When the coincidence interface of B20 CoSi(001) with Ti-terminated TiN(111) (matched at 6:15 surface cells, rotated by 0°, TiN strained by 1.5% and -2.4%) is calculated with r2SCAN+rVV10 (remark: not checked against measurements; an idealized interface; the interface was relaxed in a higher electronic state; its electronic or magnetic state is unsure), the work of cleaving inside the CoSi, leaving its interfacial layer attached is 3.73 J/m².